Computed values

interstitial O near the interface of orthorhombic Hf0.5Zr0.5O2(100) on amorphous Al2O3, 0.6 Å into the orthorhombic Hf0.5Zr0.5O2 from interface 1, bonded to 1 Al + 1 Hf + 1 O + 1 Zr at charge +2, bonded to 1 Al + 1 Hf + 1 Zr at charge -2, Fermi level at the VBM of orthorhombic Hf0.5Zr0.5O2, against O2 molecules by HSE (remark: one site in one model; the defect moves or rebonds away from this site; not checked against measurements) → formation energy (charge +2) -1.40 eV, formation energy (charge -1) 3.96 eV, formation energy (charge -2) 6.05 eV
zircon (ZrSiO4), complex formed by a H interstitial and F incorporated on the O sublattice, charge 0, C1 symmetry, local vibrational mode: the 3rd highest of 4, in a phonon gap by r²SCAN (remark: its lab check passed, but had no case like this) → harmonic wavenumber 840 cm-1, harmonic wavenumber (D in place of the defect's H) 829 cm-1
CH3CH(CH3)NH2 on Al-terminated Ni2Al3(10-11) by RPBE//rev-vdW-DF2 (remark: the same calculation in rev-vdW-DF2 missed its lab check on binding energies) → harmonic free energy of adsorption at 10 Pa (200 °C) 0.60 eV, harmonic free energy of adsorption at 10 Pa (300 °C) 0.85 eV, harmonic free energy of adsorption at 10 Pa (400 °C) 1.11 eV
A-La2O3, Co incorporated on the La sublattice, +1 charge state, S = 5/2, near-C3v symmetry by r2SCAN on HSE06 geometries → net spin on all the Co atoms 3.13 electrons, net spin on all the La atoms 0.04 electrons, net spin on all the O atoms 1.83 electrons
Al3Sc in Pm-3m, no. 221, freestanding 0.47 nm thick membrane with (111) surface orientation, made, conduction along [10-1] at 300 K, 2 atomic planes thick by PBEsol on rescaled r2SCAN geometries (remark: not checked against measurements) → ratio to the bulk's conductivity (at the same constant relaxation time) 0.636
polar o-Hf0.5Zr0.5O2 with 3.12% of the cations replaced by Zn and 1.56% of the O sites left vacant as compensation, (111) thin film, in-plane biaxial strain 0%, one Zr16Hf15ZnO63 quasirandom supercell, homogeneous ferroelectric switching with the path passing through the tetragonal polymorph by HSE06 on r2SCAN+rVV10 geometries (remark: not checked against measurements) → switching barrier 45.0 meV per formula unit
single Ti atom on freestanding monolayer 1H-WS2 with one W and its six coordinating S atoms removed by r2SCAN+rVV10 (remark: not checked against measurements; the empty opening is metastable; leaving the opening costs more) → barrier to pass through the sheet from its deepest site 0.17 eV
adsorbate-free β-Ga2O3(010), Si atom (in H8NSi3; bonded to 3 H and N; Si-N 1.78 Å) of reacted trisilylamine (split into H8NSi3 (on Ga and O) and H (on Ga)), at a coverage of 0.73/nm² by PBEsol ΔSCF on r2SCAN+rVV10 geometries (remark: its lab check passed, but had no case like this; the surface is metastable, as it has a lower form; other products may be lower) → core-level Si 2p3/2 binding energy (from the vacuum level of the adsorbate-free surface, calibrated to one measured line) 107.76 eV
gas-phase dissociation Si(GeH3)(NMe2)3⁺ → Si(GeH3)(NMe2)2 + NMe2⁺ (rearranged) by ωB97M-V//ωB97X-D3(BJ) (remark: not checked against measurements) → dissociation energy at 0 K 2.39 eV
H interstitial near the Ge(111) interface with GeO2, 1.2 Å from interface 1 in a-GeO2, bonded to 1 O for q = +1 and to 1 O for q = -1 by HSE (remark: one site in one model; the H stays a proton, with its electrons on the stack's own atoms) → net spin moment (charge state 0) 1 μB, length of the H atom's shortest bond, to O (charge state 0) 0.974 Å, intrinsic atomic orbital (IAO) charge of the H atom (charge state 0) 0.38 e, largest Hirshfeld spin of one atom, on Ge (charge state 0) 0.44 μB
amorphous In-Ga-Zn-O (In:Ga:Zn = 2:1:2), H atom (neighbours In at 1.83 Å (which has 4 O), In at 2.03 Å (5 O); nearest O at 2.48 and 2.51 Å) at interstitial H (charge -1; as H on metal; nearest metals In at 1.8 Å, In at 2.0 Å, Zn at 2.4 Å, Zn at 2.7 Å and In at 3.2 Å) by LAK on r2SCAN geometries (remark: such values missed their lab check, which had only other elements; a learned potential made the glass; usually not the lowest form at this charge) → quadrupole coupling C_Q of ²H 0.043 MHz, field-gradient asymmetry η 0.74
diamond cubic Si in Fd-3m, no. 227, complex formed by a Cu interstitial and a Sn substitutional, charge 0, spin 1/2, about C2v symmetry, nucleus: Si with 3 Si at 2.34 to 2.37 Å, 1 Cu at 2.44 Å and 1 Sn at 2.59 Å, 2.44 Å from the atom with the most spin, mean of 2 alike by DD-PBE0 on HSE06 geometries (remark: probably depends on the cell's size) → net spin on the atom (in its Voronoi cell) 0.014 electrons
the reaction SiH3Cl* → SiH2Cl* + H* on Si-terminated CoSi2(111) precovered with 3.6 CO per nm², 1.12 nm² cell by r2SCAN+rVV10//rev-vdW-DF2 (remark: the same calculation in rev-vdW-DF2 missed its lab check on clean surfaces' barriers; DFT didn't follow the whole path) → activation barrier from the adsorbed reactant 0.78 eV, reverse activation barrier from the separately adsorbed products 1.39 eV, energy of the transition state relative to the gas-phase reactant 0.40 eV
amorphous In-Ga-Zn-O (In:Ga:Zn = 5:1:3), O atom (bonded to 2 In and 2 Zn; 3.37 Å from the defect) at interstitial H (charge +1; as a hydroxyl; nearest metals Ga at 2.5 Å, In at 2.6 Å, In at 2.6 Å, In at 2.9 Å and In at 3.1 Å) by HSE06 on r2SCAN geometries (remark: such values missed their lab check; a learned potential made the glass) → quadrupole coupling C_Q of ¹⁷O 2.65 MHz
zincblende ZnS, complex formed by Na incorporated on the Zn sublattice and Al incorporated on the Zn sublattice, charge 0, atom: Al with 4 S at 2.22 to 2.29 Å, part of the defect by HSE06 ΔSCF on r2SCAN geometries (remark: such values missed their lab check, which had only other elements) → core-level Al 2p binding-energy shift (relative to Al on Zn's site at charge +1) -0.47 eV
diffusion of the pair of substitutional Zr and a vacancy on Ru sites along the Σ3 (111)[1-10] symmetric tilt grain boundary in CsCl-type RuAl by RPBE (remark: not checked against measurements; the defect's lowest form includes an antisite, and might come apart) → segregation energy from the same defect in bulk RuAl (negative if bound) -1.29 eV
α-Al2O3 in R-3c, no. 167, complex formed by Zn incorporated on the Al sublattice and Hf incorporated on the Al sublattice, charge +1, spin 1/2, about C1 symmetry, nucleus: Al with 6 O at 1.83 to 1.99 Å, 1.95 Å from the atom with the most spin by r2SCAN on HSE06 geometries (remark: HSE06, which gave the structure, may spread the hole too far) → quadrupole coupling eQVzz/h of ²⁷Al 2.92 MHz, net spin on the atom (in its Voronoi cell) -0.002 electrons
dissociation step N2H4(ad) → 2 NH2(ad) on Mo(321) initially covered with 1.8 × 10¹⁴ acac per cm², 1.67 nm² cell, acac: acetylacetonate by rev-vdW-DF2 (remark: not checked against measurements; the layer has a lower arrangement that the search missed) → reaction energy (each species adsorbed separately) -3.46 eV
GaSb in F-43m, no. 216, Ga-site B in the core of the 30° Ga-core Shockley partial, Burgers vector 1/6⟨112⟩, line along ⟨110⟩, glide plane (111), core structure: glide set, with its core atoms paired along the line, one defect per 17.3 Å of line by r²SCAN → distance from B to its nearest atom (in the bulk, charge 0) 2.37 Å, Löwdin charge of B (in the bulk, charge 0) -0.61 e, relaxation volume (in the bulk, charge 0) -25.3 Å³
zinc-blende AlAs in F-43m, O on As's site next to a vacancy of Al, in its lowest form at each charge by HSE (remark: not checked against measurements) → relaxation volume (charge -1, Fermi level at the valence band top) -32.8 Å³, relaxation volume (charge -1, Fermi level at the conduction band bottom) -29.4 Å³, slope of the formation energy with tensile biaxial strain in the (001) plane (charge -1, Fermi level at the valence band top, minimum over orientations) 131 meV/%, slope of the formation energy with tensile biaxial strain in the (001) plane (charge -1, Fermi level at the valence band top, maximum over orientations) 178 meV/%, slope of the formation energy with tensile strain under uniaxial stress along [110] (charge -1, Fermi level at the valence band top, minimum over orientations) 34 meV/%, slope of the formation energy with tensile strain under uniaxial stress along [110] (charge -1, Fermi level at the valence band top, maximum over orientations) 140 meV/%
gas-phase ligand exchange Ti(N(CH3)2)2Cl2 + SiH2Cl2 → Ti(N(CH3)2)Cl3 + SiH2ClN(CH3)2 by r2SCAN-D4//ωB97X-D3(BJ) (remark: not checked against measurements; a lower saddle may exist) → transition-state enthalpy at 298 K (relative to the separated reactants, singlet path, step 2 of 2) 20.0 kJ/mol
alpha-CaF2, Y incorporated on the Ca sublattice, μ_tot(q = 0) = 1 μB, μ_tot(q = -1) = 0 μB, q = -1 in a metastable atomic configuration by HISS + one-dimensional multiphonon theory with HSE06 coupling (remark: one charge is never the lowest (negative U); one charge would lose its carrier to a band; such values missed their lab check badly, and real capture can be far faster) → direct multiphonon capture cross-section at 300 K (electron capture at charge 0) 6.9e-20 cm²
polar orthorhombic (Pca21) HfO2 with Sc on 3.12% of the cation sites and P on 3.12% of the cation sites, stress-free, one quasi-random Hf30ScPO64 cell, uniform polarization reversal with the polar and spacer layers swapping roles by GGA-PBEsol (remark: the same calculation in r2SCAN+rVV10 missed its lab check; another path to the same state is lower; real films switch at far lower fields) → intrinsic coercive field from the path's steepest slope (forward) 16.2 MV/cm, intrinsic coercive field from the path's steepest slope (backward) 21.1 MV/cm
amorphous In-Ga-Zn-O (In:Ga:Zn = 1:2:1), O atom (bonded to 2 In and 2 Zn; 3.99 Å from the defect) at an O vacancy with one H 2.3 Å away (charge -1; as H on metal; the missing O was bonded to 1 In, 2 Ga and 1 Zn; the metals nearest to the vacant site are Ga at 1.6 Å, In at 1.7 Å, Ga at 2.5 Å, Zn at 2.6 Å and In at 3.7 Å) by HSE06 on r2SCAN geometries (remark: such values missed their lab check; a learned potential made the glass; metals trap two of the electrons, and in HSE06 such forms are almost never as stable as charge +1) → quadrupole coupling C_Q of ¹⁷O -1.78 MHz
Cl-covered Ge(001)-2×1, reaction P(SiH3)3(g) + Cl* → P(SiH3)2* + SiH3Cl(g) (exchange with a surface group; the two bonds swap partners) at a surface Sn atom next to Ge, 2.56 nm² cell by r2SCAN+rVV10 → P-Sn distance at the transition state (a bond that the reaction forms) 2.55 Å, Si-Cl distance at the transition state (a bond that the reaction forms) 2.31 Å, P-Si distance at the transition state (a bond that the reaction breaks) 2.48 Å, Sn-Cl distance at the transition state (a bond that the reaction breaks) 3.60 Å, lower bound on the transition state's imaginary frequency 168 cm-1
amorphous In-Ga-Zn oxide (In:Ga:Zn = 2:1:3), In atom (neighbours O at 2.12, 2.12, 2.15, 2.15, 2.20 and 2.30 Å; nearest metal Zn at 3.02 Å; 2.78 Å from the defect) at interstitial H (charge +1; as a hydroxyl; nearest metals In at 2.5 Å, Zn at 2.6 Å, In at 2.6 Å, Zn at 2.7 Å and Zn at 2.8 Å) by r²SCAN (remark: not checked against measurements; a learned potential made the glass; without the cell's charged background, about 0.2 eV higher per unit of positive charge; with the core hole its sign may differ) → initial-state In 1s binding-energy shift (relative to its element's mean in the defect-free film) -0.05 eV, initial-state In 1s binding-energy shift (relative to the same atom without the defect) 0.29 eV
OH⁻-induced rupture of the Si–Si bond in the model silicon cluster SiH3-SiH3 in water, without additional explicit water molecules, etchant 1 mol L⁻¹, associative route by PBE0-D3(BJ)/SMD//B3LYP-D4 (remark: this method missed its lab check; no saddle was found, so a constrained structure stands in for it; in ωB97M-V/SMD it lies below a neighboring minimum, so is no barrier from that side; with so few waters the separated reactants lie too high, so the etchant seems too reactive) → Gibbs energy of the second transition state relative to the separated reactants (Si-Si breaks, 25 °C) -7.5 kJ/mol
O vacancy with added H near the interface of amorphous Al2O3 on SnO(001), SnO side of interface 1, d = 2.7 Å by HISS (remark: one site in one model; includes a wider rearrangement of the stack; an unsure charge correction; the passivant doesn't stay bonded at the defect; not checked against measurements) → binding energy (positive if bound) relative to a free H atom (charge +1 before and after) 2.18 eV
gas-phase dissociative electron attachment e⁻ + Mg(tBu)2 → Mg(tBu) + tBu⁻ by ωB97M-V//ωB97X-D3(BJ) (remark: not checked against measurements) → thermochemical threshold energy at 0 K 2.10 eV
tetragonal SrTiO3 in I4/mcm, no. 140, Rh incorporated on the Ti sublattice, charge 0, spin 1/2, about C1 symmetry, nucleus: Rh with 6 O at 1.93 to 2.01 Å, part of the defect and with the most spin by DD-PBE0 on HSE06 geometries (remark: transition-metal guests' couplings missed their lab check; some of the distortion may be the host's own; the orbital term is left out, and may be large) → isotropic ¹⁰³Rh hyperfine coupling a 38.6 MHz, axial ¹⁰³Rh hyperfine coupling b (A∥ = a + 2b) 22.7 MHz
HfO2(-111) (monoclinic, hydroxylated, terminal OH 2.3/nm², bridging OH 2.3/nm²), band of the O-H stretch of OH bonded to Hf (one mode per cell) at the reacting site before the step O-H* + MoF6 → O-MoF5* + HF, supercell cross-section 1.3 nm² by GGA-PBEsol (remark: not checked against measurements; other bonds also changed, which the equation doesn't show; rough, from few k-points) → infrared intensity (per cell, summed over both in-plane directions) 9.7 km/mol
PtAl2 in Fm-3m, free-standing 0.83 nm thick (110) film, 4 atomic layers by RPBE on rescaled r2SCAN geometries (remark: this method missed its lab check on elements' work functions) → work function 4.36 eV